Q: What does DLPNO-CCSD(T)/CBS//B3LYP-D4 plus ωB97M-V/SMD solvation give for the reaction of H₂O₂ with Ge(OH)(GeH₃)₂(SiH₃) in water to give H₂O and Ge(OH)(GeH₃)₂(OSiH₃) (undissociated molecules at 1 mol/L in pure water, no explicit solvent) (remark: checked against only a few measurements)?
A: The Δ_rG(25 °C) is -450.0 kJ/mol.

Q: What does DLPNO-CCSD(T)/CBS//B3LYP-D4 plus ωB97M-V/SMD solvation give for the reaction of H₂O with GeHF(SiH₃)₂ in water to give GeHF(OH)(SiH₃) and SiH₄ (undissociated molecules at 1 mol/L in pure water, no explicit solvent) (remark: checked against only a few measurements)?
A: The Δ_rG(25 °C) is -28.5 kJ/mol.

Q: What does DLPNO-CCSD(T)/CBS//B3LYP-D4 plus ωB97M-V/SMD solvation give for HF + Ta(O)(OH)₂(OTa(O)(OH)₂) → Ta(O)F(OH)₂ + Ta(O)(OH)₃ (in water) (undissociated molecules at 1 mol/L in pure water, no explicit solvent) (remark: checked against only a few measurements; the continuum hydrates HF too weakly)?
A: The Δ_rG(25 °C) is -17.4 kJ/mol.

Task: estimate the ωB97M-V/C-PCM//B3LYP-D4 result for the aqueous reaction SiF2(NHSiH3)2 + H3PO4 → SiH3(NH2) + SiF2(NHSiH3)(OP(O)(OH)2) (undissociated molecules at 1 mol/L in pure water, no explicit solvent) (remark: checked against only a few measurements).
Answer: Δ_rG(25 °C) -19.4 kJ/mol

Task: estimate the PBE0-D3(BJ)/SMD//B3LYP-D4 result for the aqueous reaction C8H24O4Si4 (SMILES C[Si]1(C)O[Si](C)(C)O[Si](C)(C)O[Si](C)(C)O1) + H2O → Si(OH)(CH3)2(OSi(CH3)2(OSi(CH3)2(OSi(OH)(CH3)2))) (undissociated molecules at 1 mol/L in pure water, no explicit solvent) (remark: checked against only a few measurements).
Answer: Δ_rG(25 °C) 28.2 kJ/mol

Q: What does r2SCAN-D4/SMD//B3LYP-D4 give for the reaction of HF with SiHF(OH)₂ in water to give SiF₂(OH)₂ and H₂ (undissociated molecules at 1 mol/L in pure water, no explicit solvent) (remark: checked against only a few measurements; the continuum hydrates HF too weakly)?
A: The Δ_rG(25 °C) is -125.7 kJ/mol.

Q: What does LC-ωPBE-D3(BJ)/SMD//B3LYP-D4 give for the reaction of HF with SiH(SiH₃)₃ in water to give SiHF(SiH₃)₂ and SiH₄ (undissociated molecules at 1 mol/L in pure water, no explicit solvent) (remark: checked against only a few measurements; the continuum hydrates HF too weakly)?
A: The Δ_rG(25 °C) is -76.4 kJ/mol.

Task: estimate the DLPNO-CCSD(T)/CBS//B3LYP-D4 plus ωB97M-V/SMD solvation result for the reaction of SiF(NH₂)₃ with H₂O in water to give NH₃ and SiF(OH)(NH₂)₂ (undissociated molecules at 1 mol/L in pure water, no explicit solvent) (remark: checked against only a few measurements).
Answer: Δ_rG(25 °C) -47.9 kJ/mol

Q: What does r2SCAN-D4/SMD//B3LYP-D4 give for the reaction of Si(CH₃)₄ with H₂O in water to give CH₄ and Si(OH)(CH₃)₃ (undissociated molecules at 1 mol/L in pure water, no explicit solvent) (remark: checked against only a few measurements)?
A: The Δ_rG(25 °C) is -103.6 kJ/mol.

Q: What does PBE0-D3(BJ)/SMD//B3LYP-D4 give for the reaction of HBr with InCl₂(SbH₂)(H₂O) in water to give InBrCl₂(H₂O) and SbH₃ (undissociated molecules at 1 mol/L in pure water, no explicit solvent) (remark: checked against only a few measurements)?
A: The Δ_rG(25 °C) is -21.3 kJ/mol.

Task: estimate the LC-ωPBE-D3(BJ)/SMD//B3LYP-D4 result for the aqueous reaction H11N5Si3 (SMILES N[Si]1(N)N[SiH2]N[SiH2]N1) + H2O → Si(OH)(NH2)2(NHSiH2NHSiH2NH2) (undissociated molecules at 1 mol/L in pure water, no explicit solvent) (remark: checked against only a few measurements).
Answer: Δ_rG(25 °C) -26.7 kJ/mol

Task: estimate the LC-ωPBE-D3(BJ)/SMD//B3LYP-D4 result for the reaction of HF with Si(OH)₂(NHSiH₃)₂ in water to give SiH₃(NH₂) and SiF(OH)₂(NHSiH₃) (undissociated molecules at 1 mol/L in pure water, no explicit solvent) (remark: checked against only a few measurements; the continuum hydrates HF too weakly).
Answer: Δ_rG(25 °C) -65.3 kJ/mol

Task: estimate the DLPNO-CCSD(T)/CBS//B3LYP-D4 plus ωB97M-V/SMD solvation result for the aqueous reaction between HF and the [In(OH)₃(NH₂)]⁻ anion yielding NH₃ and [InF(OH)₃]⁻ (undissociated molecules at 1 mol/L in pure water, no explicit solvent) (remark: checked against only a few measurements; the continuum hydrates HF too weakly; continuum solvation is poor at so high a charge).
Answer: Δ_rG(25 °C) -92.7 kJ/mol

Q: What does ωB97M-V/SMD//B3LYP-D4 give for the aqueous process that converts HF + Al(OH)₂(OAlF(OH)(H₂O))(H₂O) to AlF₂(OH)(H₂O) + Al(OH)₃(H₂O) (undissociated molecules at 1 mol/L in pure water, no explicit solvent) (remark: checked against only a few measurements; the continuum hydrates HF too weakly)?
A: The Δ_rG(25 °C) is -19.5 kJ/mol and the change in electronic energy on reaction is -2.6 kJ/mol.

Task: estimate the r2SCAN-D4/SMD//B3LYP-D4 result for HF + Ge(OH)₃(OGeF(OH)₂) → GeF₂(OH)₂ + Ge(OH)₄ (in water) (undissociated molecules at 1 mol/L in pure water, no explicit solvent) (remark: checked against only a few measurements; the continuum hydrates HF too weakly).
Answer: Δ_rG(25 °C) -24.5 kJ/mol

Q: What does r2SCAN-D4/SMD//B3LYP-D4 give for the reaction of H₂O with SiH(GeH₃)(SiH₃)₂ in water to give SiH(OH)(SiH₃)₂ and GeH₄ (undissociated molecules at 1 mol/L in pure water, no explicit solvent) (remark: checked against only a few measurements)?
A: The Δ_rG(25 °C) is -41.1 kJ/mol.

Task: estimate the ωB97M-V/C-PCM//B3LYP-D4 result for the reaction of H₂O₂ with Ge(OH)₃(SiH₃) in water to give H₂O and Ge(OH)₃(OSiH₃) (undissociated molecules at 1 mol/L in pure water, no explicit solvent) (remark: checked against only a few measurements).
Answer: Δ_rG(25 °C) -447.8 kJ/mol

Task: estimate the PBE0-D3(BJ)/SMD//B3LYP-D4 result for the reaction of CH₃C(O)OOH with GeH₂(GeH₃)₂ in water to give CH₃COOH and GeH(OH)(GeH₃)₂ (undissociated molecules at 1 mol/L in pure water, no explicit solvent) (remark: checked against only a few measurements).
Answer: Δ_rG(25 °C) -347.7 kJ/mol

Q: What does DLPNO-CCSD(T)/CBS//B3LYP-D4 plus ωB97M-V/SMD solvation give for the reaction of H₂O₂ with Si(OH)(GeH₃)₂(SiH₃) in water to give H₂O and Si(OH)(GeH₃)₂(OSiH₃) (undissociated molecules at 1 mol/L in pure water, no explicit solvent) (remark: checked against only a few measurements)?
A: The Δ_rG(25 °C) is -526.8 kJ/mol.

Task: estimate the DLPNO-CCSD(T)/CBS//B3LYP-D4 plus ωB97M-V/SMD solvation result for the reaction of H₂O with SiH₃(GeH₃) in water to give H₂ and GeH₂(OH)(SiH₃) (undissociated molecules at 1 mol/L in pure water, no explicit solvent) (remark: checked against only a few measurements).
Answer: Δ_rG(25 °C) 9.8 kJ/mol

Task: estimate the DLPNO-CCSD(T)/CBS//B3LYP-D4 plus ωB97M-V/SMD solvation result for the aqueous reaction HF + [B(OH)3(OSiH3)]⁻ → [BF(OH)3]⁻ + SiH3(OH) (undissociated molecules at 1 mol/L in pure water, no explicit solvent) (remark: ωB97M-V favors borates' fluorination far too much, to judge by measurements; the continuum hydrates HF too weakly; continuum solvation is poor at so high a charge).
Answer: Δ_rG(25 °C) -47.5 kJ/mol

Q: What does DLPNO-CCSD(T)/CBS//B3LYP-D4 plus ωB97M-V/SMD solvation give for the reaction of HCl with SiH(SiH₃)₃ in water to give SiHCl(SiH₃)₂ and SiH₄ (undissociated molecules at 1 mol/L in pure water, no explicit solvent) (remark: checked against only a few measurements)?
A: The Δ_rG(25 °C) is -71.3 kJ/mol.

Q: What does ωB97M-V/C-PCM//B3LYP-D4 give for the aqueous reaction H2O + Si(OH)3(OSi(OH)(OSi(OH)3)2) → Si(OH)4 + Si(OH)3(OSi(OH)2(OSi(OH)3)) (undissociated molecules at 1 mol/L in pure water, no explicit solvent) (remark: checked against only a few measurements)?
A: The Δ_rG(25 °C) is 18.9 kJ/mol.

Task: estimate the r2SCAN-D4/SMD//B3LYP-D4 result for the aqueous reaction H3PO4 + H4O4Si2 (SMILES O[Si]1(O)O[SiH2]O1) → Si(OH)2(OSiH2OH)(OP(O)(OH)2) (undissociated molecules at 1 mol/L in pure water, no explicit solvent) (remark: checked against only a few measurements).
Answer: Δ_rG(25 °C) -86.8 kJ/mol